Simulation summary

| crystal | symmetry | method | ħω_p (intraband, unscreened) [eV] | smallest eigenvalue of the unscreened plasma frequency tensor [eV] | first (lowest) plasmon energy [eV] | quasi-static Q_LSPR (−ε1/ε2) at 633 nm | solar absorptance of an opaque sample [%] | luminous transmittance of a 10 nm thick film [%] |
|---|---|---|---|---|---|---|---|---|
| PrAuGe | P63mc | r2SCAN | 2.21 | 1.51 | 12.95 | 0.25 | 46 | 30 |